crystal & system & functional & remark & d(W–Ga) for the 4 closest Ga atoms [Å] & force constant k of the W–Ga stretch (4 nearest Ga atoms) [eV/Å²] & d(W–As) for the 6 closest As atoms [Å] & force constant k of the W–As stretch (6 nearest As atoms) [eV/Å²] \\
\hline
ZB gallium(III) arsenide & W interstitial (W_i), neutral & HSE06 & from a small supercell, whose images affect the defect strongly & 2.56 & 5.5 & 2.85 & 2.9 \\